Computed values

Ga2 Ni3 Zn1 (P-3m1); SCAN; formation energy: -0.36 eV/atom
Al5 Co1 Ta1 (P4/mmm); PET-OMat-S (machine-learned potential); formation energy: -0.32 eV/atom
In1 Lu1 O7 Si2 (C2); AM05 (remark: doubtful: it includes the strain energy of another functional's geometry); formation energy: -2.82 eV/atom
Al3 In1 N1 Sb3 (R3m); PET-OMat-S (machine-learned potential); formation energy: -0.12 eV/atom
KNaIn2IBr3 (Pm); DFT (PBEsol); formation energy: -1.15 eV/atom
AuAlSe2 (P2/c); DFT (PBEsol); formation energy: -0.48 eV/atom
Ir1 Pt1 W2 (I4/mmm); MACE-MPA-0 (machine-learned potential); formation energy: -0.24 eV/atom
C2 Ge5 Si1 (R3m); hybrid DFT (HSE06); formation energy: 0.54 eV/atom
epsilon-Fe2N-type vanadium hemicarbide; DFT (r2SCAN); formation energy: -0.60 eV/atom; vs measured: V2C (β, hexagonal, P63/mmc): formation enthalpy = -0.5092 eV/atom (298 K)
Ca1 Cu4 P2 (R-3m); MACE-MPA-0 (machine-learned potential); formation energy: -0.42 eV/atom
Ba5 N2 S2 (C2/m); SevenNet-0+D3(BJ) (machine-learned potential); formation energy: -1.21 eV/atom
Cu1 Ge1 Zr2 (P4/mmm); DFT (PBEsol); formation energy: -0.45 eV/atom